Calculated properties

crystal & case & functional & remark & result \\
\hline
amorphous Si3N4 with 4.3 NH2 and 4.3 NH per nm² & reaction N-H* + MoO2Cl2 → N-MoO2Cl* + HCl at a full inhibitor layer of methanesulfonic acid (bound by MeSO3H + NH2* → CH3SO3* + NH3; 3.4 per nm²), less one molecule per cell,, 1.16 nm² cell, gas at 10 Pa & transition-state theory on optB88-vdW//r²SCAN+rVV10 & not checked against measurements; its edge-sharing tetrahedra may be unusually reactive; one patch of a glass that a learned potential made; the slab has a lower form; with estimated vibrations & log₁₀ of the net reaction rate per surface site (s⁻¹) at 250 °C, side reactions ignored -5.1; log₁₀ of the net reaction rate per surface site (s⁻¹) at 400 °C, side reactions ignored -4.3; log₁₀ of the net reaction rate per surface site (s⁻¹) at 550 °C, side reactions ignored -3.6 \\
polar orthorhombic (Pca21) HfO2 & (001) film at +3% biaxial strain, uniform polarization reversal with oxygen crossing the cation planes, through Pbcm & HSE06 on r²SCAN+rVV10 geometries & - & computed E_gap (at the transition state) 5.38 eV \\
single gas-phase pair of neutral Zr and Pt atoms & lowest electronic state found, classical scattering by the repulsive part of the potential, by centre-of-mass energy & scalar-relativistic CCSD(T) & not checked against measurements & elastic momentum-transfer cross section Q_m at 100 eV 4.93 Å²; elastic momentum-transfer cross section Q_m at 300 eV 3.32 Å² \\
gas-phase reaction InEt → In + Et & - & PBE0-D3(BJ) & not checked against measurements; spin-orbit coupling is treated only roughly & bond dissociation enthalpy (BDE) at 298 K 181.7 kJ mol⁻¹; entropy of reaction, ΔS_rxn (T = 298 K, P = 1 bar) 123 J/(mol K) \\
OH-terminated amorphous Al2O3 (7.2 OH nm⁻²) & reaction O-[C3H9Si]* + MoOCl4 → O-MoCl4(O[C3H9Si])* at a full inhibitor layer of (dimethylamino)trimethylsilane (bound by SiMe3(NMe2) + H* → SiC3H9* + C2H7N; 2.7 per nm²), 1.11 nm² cell, gas at 10 Pa & transition-state theory on optB88-vdW//r²SCAN+rVV10 & not checked against measurements; an unconfirmed saddle; one patch of a glass that a learned potential made; the product can fall back, so it assumes a further step that takes 1 s; the slab has a lower form; with estimated vibrations & log₁₀ of the net reaction rate per surface site (s⁻¹) at 250 °C, side reactions ignored -8.8; log₁₀ of the net reaction rate per surface site (s⁻¹) at 400 °C, side reactions ignored -7.1; log₁₀ of the net reaction rate per surface site (s⁻¹) at 550 °C, side reactions ignored -7.6 \\
polar o-Hf0.5Zr0.5O2 with 3.12% of the cations replaced by Ba and 1.56% of the O sites left vacant as compensation & (001) film at 0% biaxial strain, one quasi-random Zr16Hf15BaO63 cell, single domain, axis 1 the long one and 3 along the polarization as counted from fluorite & r2SCAN meta-GGA & not checked against measurements & d33,eff of a clamped film along the film normal -3.70 pm/V \\
interstitial Ca in amorphous BN with sp²-hybridized bonding & charge 0, mean over cells & PBEsol on r²SCAN geometries & not checked against measurements; the glass is a bond-switching model; the guest binds to a flaw of the glass in some cells; a lower path may be missing & energy barrier to migrate 10 Å from the most stable site 2.74 eV \\
reaction SiOC(CH3)(CHC(CH3)(O))* → acac* + Si* on Si-terminated CoSi2(111) & acac: acetylacetonate & optB88-vdW//rev-vdW-DF2 & the same calculation in rev-vdW-DF2 missed its lab check & intrinsic activation energy of the surface step, from the adsorbed reactant 0.74 eV \\
amorphous In-Ga-Zn oxide (In:Ga:Zn = 1:3:2) & O atom (bonded to 2 Ga and 1 Zn at 1.82 to 2.00 Å) (the lower in coupling of 2 such), defect-free, quenched sample 7 & LAK on r²SCAN geometries & such values missed their lab check; a learned potential made the glass & C_Q(¹⁷O) 5.05 MHz \\
the reaction CH3CHNHCH3* → CH3CNHCH3* + H* on Rh(111) & - & r²SCAN+rVV10//rev-vdW-DF2 & not checked against measurements; the slab's lower magnetic state isn't used & energy change of the surface reaction, each species adsorbed on its own -0.27 eV \\
perovskite BaTiO3 & (110) film at -2% biaxial strain, space group Amm2 & HSE06 on r²SCAN+rVV10 geometries & not checked against measurements & computed E_gap 3.56 eV \\
gaseous CrOF3 & name: trifluorooxochromium & r²SCAN-D4//ωB97X-D3(BJ) & not checked against measurements; the double hybrid and the other functionals disagree & vertical ionization potential 11.07 eV; IE_ad 10.77 eV; vertical electron affinity 2.66 eV; EA_adiab 3.36 eV; VDE of the anion 3.83 eV \\